Computed values

Task: estimate the PBEsol result for orthorhombic HfSi [Cmcm, #63].
Answer: lowest q = 0 optical phonon frequency ν_opt (minus sign if imaginary) 118.2 cm⁻¹